DFT results

sodium lithium hydride NaLi$_2$H$_3$ (P$\bar{3}$m1, no. 164), +2% uniaxial strain along [11-20] by MACE-MPA-0 (machine-learned potential) -> strain energy per atom 0.868 meV/atom, stress along the uniaxial loading direction (positive for tension) 1.379 GPa
palladium tantalum niobium sulfide PdTaNbS$_6$, freestanding sheet, +6% uniaxial strain along a shortest lattice vector by PET-MAD-S 1.6 (machine-learned potential) -> strain energy per atom 33.88 meV/atom, uniaxial membrane stress (negative in compression) 5.445 N/m
calcium lead titanium oxide CaPbTi$_2$O$_6$ (P4mm, no. 99), +0.75% uniaxial strain along [110] by MACE-MPA-0 (machine-learned potential) -> strain energy per atom 0.271 meV/atom, stress along the uniaxial loading direction (positive for tension) 0.857 GPa
cadmium tin oxide CdSn$_2$O$_5$ (Cmcm, no. 63), -4.5% biaxial strain in the (001) plane by PET-OMat-S (machine-learned potential) -> strain energy per atom 45.13 meV/atom, mean in-plane stress (negative in compression) -11.23 GPa
indium aluminum phosphide InAlP$_2$ (P$\bar{4}$m2, no. 115), +1.6% biaxial strain in the (001) plane, other dimensions held by r²SCAN -> strain energy per atom 6.327 meV/atom, mean in-plane stress (negative in compression) 2.665 GPa
indium aluminum phosphide In$_3$AlP$_4$ (Cm, no. 8), -1.6% uniaxial strain along [001] by CHGNet 0.3.0 (machine-learned potential) -> strain energy per atom 0.563 meV/atom, stress along the uniaxial loading direction (positive for tension) -0.485 GPa
beta-H$_2$CdO$_2$, +0.5% biaxial strain in the (0001) plane by r²SCAN+D3(BJ) -> strain energy per atom 0.139 meV/atom, mean in-plane stress (negative in compression) 0.767 GPa
BaSnF4 (P4/nmm), +1% uniaxial strain along [110] by PET-OMat-S+D3(BJ) (machine-learned potential) -> strain energy per atom 0.204 meV/atom, stress along the uniaxial loading direction (positive for tension) 0.371 GPa
rock-salt indium arsenide, +1.6% biaxial strain in the (111) plane by GFN1-xTB (tight binding) -> strain energy per atom -1.100 meV/atom, mean in-plane stress (negative in compression) -0.080 GPa
β-quartz silica, +0.5% biaxial strain in the (0001) plane by PET-OMat-S (machine-learned potential) -> strain energy per atom 0.321 meV/atom, mean in-plane stress (negative in compression) 0.736 GPa
hafnium zirconium chloride HfZrCl$_8$ (P2, no. 3), +1.5% biaxial strain in the (001) plane, other dimensions held by PBE+D3(BJ) -> strain energy per atom 0.778 meV/atom, mean in-plane stress (negative in compression) 0.480 GPa
Pt3PdGe2Si2 (Pm), -0.8% uniaxial strain along [100] by PET-OMAD-S (machine-learned potential) -> strain energy per atom 0.362 meV/atom, stress along the uniaxial loading direction (positive for tension) -0.944 GPa